First-principles data

Calculations on Nb2V2B3 (C2/m) with hybrid DFT (HSE06) yield a calculated bandgap energy of 0.0 eV.
With DFT (r2SCAN), we obtain for ordered Zn0.2Cd0.8S0.8Se0.2 (P1, #1) (-1.5% uniaxial strain parallel to [010]) a cell volume per atom of 25 Å³ per atom.
Calculations on ZrTiGeSi3 (C2) (+1.2% uniaxial strain along [001]) with DFT (r2SCAN) yield a cell length a of 5.010 Å, a unit-cell edge length b of 8.573 Å, a cell length c of 5.124 Å, a mass per unit volume of 5.155 g/cc, an average nearest-neighbor distance ⟨dNN⟩ of 2.629 Å and a shortest Ge–X distance (X in the first shell) of 2.608 Å.
With GW (G₀W₀@HSE06), we obtain for TiSn3S7Se (R3m, #160) a calculated smallest direct gap of 1.649 eV.
With WC, we obtain for KFeF6 (R-3) a cell volume per atom of 14 Å³ per atom.
Calculations on NbWPtCu (Pmm2, #25) (pressurized to 4 GPa) with DFT (r2SCAN) yield a cell length a of 2.717 Å, a unit-cell edge length b of 4.456 Å, a cell length c of 4.893 Å, a mass per unit volume of 15.01 g/cc, an average nearest-neighbor distance ⟨dNN⟩ of 2.713 Å and a shortest Cu–X distance (X in the first shell) of 2.709 Å.
Calculations on BaSnCuSe3 (P21/m) (+2% biaxial strain in the (010) plane, other dimensions held) with DFT (r2SCAN) yield a calculated bandgap energy of 0.0 eV.
With PET-OMat-S (machine-learned potential), we obtain for ScNaSnS4 (Imma, #74) a lowest zone-centre optic mode frequency (negative when imaginary) of 60.50 cm-1.